Calculated properties

YAuGa in P63/mmc | r2SCAN meta-GGA | spectral reflectance R(λ) at 450 nm: 36 % | spectral reflectance R(λ) at 550 nm: 49 % | spectral reflectance R(λ) at 633 nm: 56 % | spectral reflectance R(λ) at 650 nm: 55 %
Sc₂Au₄Al₃ in Cmce | r2SCAN meta-GGA | spectral reflectance R(λ) at 450 nm: 44 % | spectral reflectance R(λ) at 550 nm: 50 % | spectral reflectance R(λ) at 633 nm: 55 % | spectral reflectance R(λ) at 650 nm: 56 %
Fe5Pt in Cmmm | r2SCAN meta-GGA | spectral reflectance R(λ) at 450 nm: 51 % | spectral reflectance R(λ) at 550 nm: 57 % | spectral reflectance R(λ) at 633 nm: 59 % | spectral reflectance R(λ) at 650 nm: 60 %
Nb₃P₂ in Pnma | r2SCAN meta-GGA | spectral reflectance R(λ) at 450 nm: 50 % | spectral reflectance R(λ) at 550 nm: 53 % | spectral reflectance R(λ) at 633 nm: 54 % | spectral reflectance R(λ) at 650 nm: 54 %
Ti₈C₃ON₄ in R-3m | r2SCAN meta-GGA | spectral reflectance R(λ) at 450 nm: 30 % | spectral reflectance R(λ) at 550 nm: 33 % | spectral reflectance R(λ) at 633 nm: 45 % | spectral reflectance R(λ) at 650 nm: 50 %
Ti5NbPt2 in P-4m2 | r2SCAN meta-GGA | spectral reflectance R(λ) at 450 nm: 58 % | spectral reflectance R(λ) at 550 nm: 65 % | spectral reflectance R(λ) at 633 nm: 66 % | spectral reflectance R(λ) at 650 nm: 66 %
Zr₃As₂ in Pnma | r2SCAN meta-GGA | spectral reflectance R(λ) at 450 nm: 41 % | spectral reflectance R(λ) at 550 nm: 43 % | spectral reflectance R(λ) at 633 nm: 50 % | spectral reflectance R(λ) at 650 nm: 50 %
La₂Co₄GaAl in P-3m1 | r2SCAN meta-GGA | spectral reflectance R(λ) at 450 nm: 45 % | spectral reflectance R(λ) at 550 nm: 53 % | spectral reflectance R(λ) at 633 nm: 61 % | spectral reflectance R(λ) at 650 nm: 61 %
Y₄Rh₂CuGa in P4/mmm | r2SCAN meta-GGA | spectral reflectance R(λ) at 450 nm: 37 % | spectral reflectance R(λ) at 550 nm: 35 % | spectral reflectance R(λ) at 633 nm: 42 % | spectral reflectance R(λ) at 650 nm: 44 %
Ni₅AlSi₂ in Pbam | r2SCAN meta-GGA | spectral reflectance R(λ) at 450 nm: 43 % | spectral reflectance R(λ) at 550 nm: 56 % | spectral reflectance R(λ) at 633 nm: 58 % | spectral reflectance R(λ) at 650 nm: 58 %
YRhAl in P-62m | r2SCAN meta-GGA | spectral reflectance R(λ) at 450 nm: 57 % | spectral reflectance R(λ) at 550 nm: 45 % | spectral reflectance R(λ) at 633 nm: 48 % | spectral reflectance R(λ) at 650 nm: 50 %
HfTiB3 in Cmcm | r2SCAN meta-GGA | spectral reflectance R(λ) at 450 nm: 50 % | spectral reflectance R(λ) at 550 nm: 50 % | spectral reflectance R(λ) at 633 nm: 52 % | spectral reflectance R(λ) at 650 nm: 52 %
ZnGaAl₆ in P4/mmm | r2SCAN meta-GGA | spectral reflectance R(λ) at 450 nm: 90 % | spectral reflectance R(λ) at 550 nm: 89 % | spectral reflectance R(λ) at 633 nm: 86 % | spectral reflectance R(λ) at 650 nm: 85 %
Nb₆CrGa₂ in P-62m | r2SCAN meta-GGA | spectral reflectance R(λ) at 450 nm: 55 % | spectral reflectance R(λ) at 550 nm: 55 % | spectral reflectance R(λ) at 633 nm: 57 % | spectral reflectance R(λ) at 650 nm: 57 %
CaZn₆Al in P4/mmm | r2SCAN meta-GGA | spectral reflectance R(λ) at 450 nm: 66 % | spectral reflectance R(λ) at 550 nm: 68 % | spectral reflectance R(λ) at 633 nm: 76 % | spectral reflectance R(λ) at 650 nm: 75 %
BaCuBi₃ in Pmn2₁ | r²SCAN+rVV10 | spectral reflectance R(λ) at 450 nm: 51 % | spectral reflectance R(λ) at 550 nm: 56 % | spectral reflectance R(λ) at 633 nm: 60 % | spectral reflectance R(λ) at 650 nm: 60 %
La₆GeAs₃S₂ in C2/m | r²SCAN+rVV10 | spectral reflectance R(λ) at 450 nm: 31 % | spectral reflectance R(λ) at 550 nm: 29 % | spectral reflectance R(λ) at 633 nm: 28 % | spectral reflectance R(λ) at 650 nm: 27 %
SrAu₂InGa in I-4m2 | r2SCAN meta-GGA | spectral reflectance R(λ) at 450 nm: 60 % | spectral reflectance R(λ) at 550 nm: 71 % | spectral reflectance R(λ) at 633 nm: 71 % | spectral reflectance R(λ) at 650 nm: 70 %
Th2IrAs2 in P63/mmc | r2SCAN meta-GGA | spectral reflectance R(λ) at 450 nm: 36 % | spectral reflectance R(λ) at 550 nm: 38 % | spectral reflectance R(λ) at 633 nm: 46 % | spectral reflectance R(λ) at 650 nm: 46 %
HfPd8Ga2 in C2/m | r2SCAN meta-GGA | spectral reflectance R(λ) at 450 nm: 53 % | spectral reflectance R(λ) at 550 nm: 54 % | spectral reflectance R(λ) at 633 nm: 54 % | spectral reflectance R(λ) at 650 nm: 55 %
Ti₃Ni₅P₄ in Pm | r2SCAN meta-GGA | spectral reflectance R(λ) at 450 nm: 46 % | spectral reflectance R(λ) at 550 nm: 50 % | spectral reflectance R(λ) at 633 nm: 49 % | spectral reflectance R(λ) at 650 nm: 49 %
La₄RhPtAu₂ in P2/m | r2SCAN meta-GGA | spectral reflectance R(λ) at 450 nm: 39 % | spectral reflectance R(λ) at 550 nm: 63 % | spectral reflectance R(λ) at 633 nm: 76 % | spectral reflectance R(λ) at 650 nm: 76 %
MgAl2Ge2 in P-3m1 | r2SCAN meta-GGA | spectral reflectance R(λ) at 450 nm: 60 % | spectral reflectance R(λ) at 550 nm: 52 % | spectral reflectance R(λ) at 633 nm: 48 % | spectral reflectance R(λ) at 650 nm: 47 %
Zr3TaC2N2 in R-3m | r2SCAN meta-GGA | spectral reflectance R(λ) at 450 nm: 15 % | spectral reflectance R(λ) at 550 nm: 55 % | spectral reflectance R(λ) at 633 nm: 78 % | spectral reflectance R(λ) at 650 nm: 81 %
RhAu2Bi8 in C2/m | r²SCAN+rVV10 | spectral reflectance R(λ) at 450 nm: 64 % | spectral reflectance R(λ) at 550 nm: 63 % | spectral reflectance R(λ) at 633 nm: 63 % | spectral reflectance R(λ) at 650 nm: 63 %
La₃Ga₄Al₄ in Immm | r2SCAN meta-GGA | spectral reflectance R(λ) at 450 nm: 54 % | spectral reflectance R(λ) at 550 nm: 55 % | spectral reflectance R(λ) at 633 nm: 56 % | spectral reflectance R(λ) at 650 nm: 56 %
MgHfCuIn in P4mm | r2SCAN meta-GGA | spectral reflectance R(λ) at 450 nm: 56 % | spectral reflectance R(λ) at 550 nm: 52 % | spectral reflectance R(λ) at 633 nm: 52 % | spectral reflectance R(λ) at 650 nm: 52 %
YScNiCu in F-43m | r2SCAN meta-GGA | spectral reflectance R(λ) at 450 nm: 41 % | spectral reflectance R(λ) at 550 nm: 46 % | spectral reflectance R(λ) at 633 nm: 41 % | spectral reflectance R(λ) at 650 nm: 41 %
EuAgSeF in P4/nmm | r2SCAN meta-GGA | spectral reflectance R(λ) at 450 nm: 22 % | spectral reflectance R(λ) at 550 nm: 21 % | spectral reflectance R(λ) at 633 nm: 18 % | spectral reflectance R(λ) at 650 nm: 17 %
V3WFe2 in P4/mmm | r2SCAN meta-GGA | spectral reflectance R(λ) at 450 nm: 55 % | spectral reflectance R(λ) at 550 nm: 56 % | spectral reflectance R(λ) at 633 nm: 57 % | spectral reflectance R(λ) at 650 nm: 57 %
Sc6CP2S3 in C2/m | r2SCAN meta-GGA | spectral reflectance R(λ) at 450 nm: 34 % | spectral reflectance R(λ) at 550 nm: 33 % | spectral reflectance R(λ) at 633 nm: 26 % | spectral reflectance R(λ) at 650 nm: 25 %
ScTi2Ir9 in P4/mmm | r2SCAN meta-GGA | spectral reflectance R(λ) at 450 nm: 64 % | spectral reflectance R(λ) at 550 nm: 59 % | spectral reflectance R(λ) at 633 nm: 54 % | spectral reflectance R(λ) at 650 nm: 52 %